When the (001) surface of CsBaRu4P4 [P4/mmm] (another cut) is calculated with DFT (PBE), the surface energy is 0.5 J/m2.
We ran DFT (r2SCAN) on ZnIr(111) surface [No. 221] and found that its surface energy is 2.1 J/m2.
We ran DFT (r2SCAN) on Y3S7(110) surface [No. 229] (different surface termination) and found that its surface energy is 0.2 J/m2.
When the (100) surface of Cs3LuAs2 [Pccm] is calculated with r²SCAN+rVV10, the surface energy is 0.2 J/m2.
When NiCaGe(100) surface [No. 62] (nonmagnetic calculation) is calculated with DFT (r2SCAN), the surface energy is 0.9 J/m2.
We ran r²SCAN+rVV10 on KSb4O6I(0001) surface [No. 191] and found that its surface energy is 0.2 J/m2.
When Bi2Pd3Cs(0001) surface [No. 166] is calculated with r²SCAN+rVV10, the surface energy is 0.3 J/m2.
When the (101) surface of BaNiPb3 [I4mm] (no spin) is calculated with r²SCAN+rVV10, the surface energy is 0.8 J/m2.
We ran DFT (r2SCAN) on rock salt AgO(100) surface and found that its surface energy is 0.5 J/m2.
When Sn3NiBa(112) surface [No. 107] (nonmagnetic calculation) is calculated with DFT (PBE), the surface energy is 0.6 J/m2.
We ran r²SCAN+rVV10 on wurtzite BeO(10-10) surface [No. 186] and found that its surface energy is 1.8 J/m2.
We ran DFT (r2SCAN) on ordered Ga0.5Al1.5O3(001) surface [No. 8] and found that its surface energy is 1.7 J/m2.
We ran DFT (PBE) on Ni2KSi2(103) surface [No. 139] (nonmagnetic calculation) (remark: perhaps lowered by a distortion) and found that its surface energy is 0.5 J/m2.
When the (001) surface of SrHf2Pd2 [I4/mmm] is calculated with DFT (r2SCAN), the surface energy is 0.6 J/m2.
We ran r²SCAN+rVV10 on BaLiSb(10-12) surface [No. 194] and found that its surface energy is 0.7 J/m2.
We ran r²SCAN+rVV10 on Ir2LuGe2(001) surface [No. 139] and found that its surface energy is 1.4 J/m2.
We ran DFT (PBE) on Cu13Sr2Ba2(0001) surface [No. 166] and found that its surface energy is 0.1 J/m2.
When the (0001) surface of Ba4Al3Si3H4 [R3m] is calculated with r²SCAN+rVV10, the surface energy is 0.4 J/m2.
When BeCr(101) surface [No. 123] (nonmagnetic calculation) is calculated with DFT (PBE), the surface energy is 2.7 J/m2.
We ran DFT (r2SCAN) on NiCsAs(101) surface [No. 62] and found that its surface energy is 0.3 J/m2.
We ran r²SCAN+rVV10 on the (001) surface of SrPd2Ge2 [I4/mmm] and found that its surface energy is 1.2 J/m2.
When FePrB4(001) surface [No. 55] is calculated with DFT (r2SCAN), the surface energy is 2.5 J/m2.
When CsCl-type AgSc(110) surface is calculated with DFT (PBE), the surface energy is 1.1 J/m2.
When NiBaLiGe(001) surface [No. 11] (nonmagnetic calculation) is calculated with DFT (PBE), the surface energy is 0.4 J/m2.
We ran DFT (r2SCAN) on Zr2Hf(401) surface [No. 63] and found that its surface energy is 1.9 J/m2.
We ran DFT (r2SCAN) on BeK2O2(100) surface [No. 14] and found that its surface energy is 0.3 J/m2.
We ran r²SCAN+rVV10 on Rh2CsB2(001) surface [No. 139] (different surface termination) and found that its surface energy is 0.8 J/m2.
We ran DFT (PBE) on the (001) surface of CsRh2AsP [I4mm] and found that its surface energy is 0.2 J/m2.
When Ni2LaSi2(100) surface [No. 139] (nonmagnetic calculation) is calculated with DFT (r2SCAN), the surface energy is 1.5 J/m2.
We ran r²SCAN+rVV10 on Pb3Pd8Li5(111) surface [No. 221] and found that its surface energy is 1.2 J/m2.
When the (001) surface of CuSe [P4/nmm] is calculated with DFT (r2SCAN), the surface energy is 0.1 J/m2.
We ran r²SCAN+rVV10 on PbZr2C(10-13) surface [No. 194] and found that its surface energy is 1.9 J/m2.